Calculated properties

interstitial hydrogen near the interface between amorphous SiO2 and monolayer MoS2, 0.4 Å into monolayer MoS2 from interface 2, bonded to 1 O in charge state +1 and to 1 S in charge state -1 by HSE06+D3(BJ) (remark: one site in one model; its depth differs with its charge; this method missed its lab check) -> +1/0 transition energy above the valence-band top of single-layer MoS2 1.56 eV, (+1/0) transition level below the conduction band minimum of monolayer MoS2 0.56 eV, E_t − E_v (+1/0), a-SiO2 4.33 eV, E_C − E_t (+1/0, a-SiO2) 3.14 eV
O vacancy with 2 N in place of 2 O beside it near the interface of amorphous Al2O3 on monolayer MoS2, 1.5 Å deep in a-Al2O3, measured from interface 1 by HISS (remark: one site in one model; a metastable level in HSE06; includes a wider rearrangement of the stack; the same calculation in HSE06 missed its lab check) -> +2/+1 transition energy above the valence-band top of single-layer MoS2 0.47 eV
interstitial hydrogen near the interface between amorphous HfO2 and monolayer MoS2, 0.4 Å into monolayer MoS2 from interface 2, bonded to 1 O in charge state +1 and to 1 Hf in charge state -1 by TASK (remark: one site in one model; one charge is only metastable; the same calculation in HSE06 missed its lab check) -> +1/0 transition energy above the valence-band top of single-layer MoS2 4.02 eV, +1/-1 transition energy above the valence-band top of single-layer MoS2 2.81 eV